| formula | symmetry | case | theory | remark | electronic DOS in a window of about ±0.4 eV centered on the Fermi energy [states/eV per atom] |
|---|---|---|---|---|---|
| Sc2C | P-3m1 | B_C center, 1 in 9 | TM | - | 0.815 |
| Sr2Pd3AlSi4 | C222 | - | HSE06 | - | 0.304 |
| BaAuAl6 | P4/mmm | neutral Al_i center, 32-atom cell | HISS | - | 0.220 |
| CaRu2Ga3 | Cmcm | - | HSE06 | - | 0.418 |
| PdAuAgIn2 | P3m1 | - | HISS | - | 0.326 |
| C11b Cr2Al | I4/mmm | Be_Cr center, 1 in 18 | r2SCAN+rVV10 | - | 0.684 |
| Ta2W2Ir | I4/mmm | - | r²SCAN | - | 0.729 |
| Y2HfIr3 | P4/mmm | neutral v_Ir center (12-fold site), 24-atom cell | HISS | - | 0.347 |
| Hf6C5 | R-3m | neutral v_C center (3-fold site), 33-atom cell | GAM | - | 0.457 |
| TaNb2AlB8 | P6/mmm | V substituting for Ta, 1 in 4 | AM05 | - | 0.270 |
| BaIrO5 | P-1 | - | HSE06 | doubtful: a missing or small moment may come from starting with too little spin, or none | 0.254 |
| RuIr3Si2 | Pmc21 | - | rev-vdW-DF2 | - | 0.524 |